We ran AFQMC on delafossite AgInO2 and found that its cohesive energy is 3.997 eV/atom.
When Ba2H2Br3Cl in Pm is calculated with AFQMC, the cohesive energy is 3.756 eV/atom.
We ran AFQMC on F1 H2 K2 Rb1 in I4/mmm and found that its cohesive energy is 2.494 eV/atom.
We ran AFQMC on Cl2 H1 K1 in I4/mcm and found that its cohesive energy is 2.922 eV/atom.